Calculated properties

Within Boltzmann equation in PET-MAD, on a structure that the potential relaxed and DFT didn't, Sn8Ge (Immm, no. 71) (temperature: 300) is found to have an off-diagonal fraction κOD/κL at room temperature (phonon Boltzmann transport, MLFF) of 1.83 %, a Γ_4ph/Γ_total of heat-carrying modes (300 K, BTE, ML potential) of 17.4 %, a phonon MFP at 50% of cumulative κL at room temperature from the Boltzmann transport equation with an MLIP of 176.6 nm, a κph(300 K) along a from Boltzmann transport with a machine-learned force field of 1.78 W/(m·K), a κ_lat along the b axis at room temperature from the phonon Boltzmann equation with a machine-learned potential of 4.69 W/(m·K) and a c-axis lattice thermal conductivity at room temperature from the Boltzmann transport equation with a machine-learned potential of 4.29 W/(m·K).
Within ensemble Monte Carlo (on r2SCAN's valleys corrected by HSE06), stannite-type copper magnesium tin sulfide is found to have a transient electron drift velocity averaged over the initial 50 nm at 100 kV/cm of 1.98 10⁷ cm/s and an electron vd (100 kV/cm) of 1.03 10⁷ cm/s.
CdZnInSbTe2 (Cm, no. 8) was studied in r2SCAN+rVV10, where its bulk modulus equals 45 GPa.
the ordered Ta0.5Nb0.5Ni3(112) surface (P4/mmm, no. 123) (spin polarization neglected) was studied in r²SCAN, where its work function φ equals 4.86 eV.